CoIrW₂ in I4/mmm, No. 139 by GGA-PBEsol -> lowest zone-center optical phonon frequency (negative if imaginary) 137.9 1/cm
Ba₂O₆PbSn₃ in P1, No. 1 by MACE-MPA-0 (machine-learned potential) -> E_f -1.90 eV per atom